DFT results

When a Si dangling bond back-bonded to three C atoms near the interface of SiO₂ on the polar (0001) and (000-1) faces of 4H-SiC (0.8 Å into the 4H-SiC from interface 1, the Si face, (0001), of 4H-SiC against SiO2, total charge 0, reaction: Si-Cl + H2O → Si-OH + HCl) is calculated with DFT-r2SCAN (remark: one path at one site in one model; an end point may not be fully relaxed; the path dips below its end; not checked against measurements), the energy of the final state relative to the neutral passivated site alone and H2O in the gas is -0.32 eV.